## ReSeTe (P-3m1)
PBE+D3(BJ) results
remark: doubtful
c lattice constant: 13.40 Å

## InGaN$_{2}$ (P-6m2, No. 187)
PET-OMat-S (machine-learned potential) results
cell volume per atom: 13.6 Å³ per atom

## LaMoGe3 (P63/mmc)
MACE-MPA-0 (machine-learned potential) results
remark: without LO-TO splitting
ω$_{max}$(Γ): 256 cm⁻¹

## CdMgSe$_{2}$ (R3m, No. 160), (10-10) plane strained biaxially by +0.5%
DFT (PBEsol) results
cell volume per atom: 27.3 Å³ per atom

## Zn$_{5}$SSe$_{4}$ (R3m, No. 160), (0001) plane strained biaxially by +1%
DFT (PBEsol) results
hole effective mass m$_{h}$* harmonically averaged over directions: 0.245 m_e
strain-induced change in total energy: 1.336 meV per atom

## W$_{4}$S$_{3}$Se$_{5}$ (P3m1, No. 156), +1.5% strain applied along the [0001] axis
MACE-MPA-0+D3(BJ) (machine-learned potential) results
strain-induced change in total energy: 1.016 meV per atom
axial stress under uniaxial loading (tensile positive): 1.064 GPa

## In$_{2}$CuPS$_{2}$ (I-4m2, No. 119), at a pressure of 3 GPa
DFT (PBEsol) results
cell volume per atom: 21.5 Å³ per atom

## GeSi$_{3}$O$_{8}$ (C2/m, No. 12), (100) plane strained biaxially by -0.5%
DFT (PBE) results
calculated lowest direct band-gap energy E$_{dir}$: 3.650 eV

## SnSiO$_{4}$ (F-43m, No. 216), cell parameters taken from TiSiO$_{4}$
DFT (PBE) results
relative permittivity ε$_{r}$ (electronic contribution, averaged over directions): 2.150

## HgCdSTe (P2, No. 3), (100) plane strained biaxially by +1.5%
DFT (PBE) results
hole effective mass m$_{h}$* harmonically averaged over directions: 0.563 m_e
strain-induced change in total energy: 2.098 meV per atom
direction-averaged in-plane stress σ$_{ip}$ (positive for tension): 0.866 GPa

## RuCo$_{7}$ (Im-3m, No. 229)
DFT (PBE) results
net spin moment: 1.70 μB/atom

## zircon-type ScPO4 (I41/amd), -1.5% uniaxial strain along [110]
DFT (PBEsol) results
cell length a: 6.565 Å
c lattice constant: 5.798 Å
calculated density: 3.720 g/cm3
average nearest-neighbour interatomic distance: 1.644 Å
distance from oxygen to the closest atom in its first coordination shell: 1.544 Å
longest O bond length in the first coordination shell: 1.544 Å
lab value: unstrained ScPO4 (pretulite, I41/amd): density 3.71 g/cm³ (calculated from X-ray cell); unstrained ScPO4 (tetragonal, I41/amd): a = 6.578, c = 5.796 Å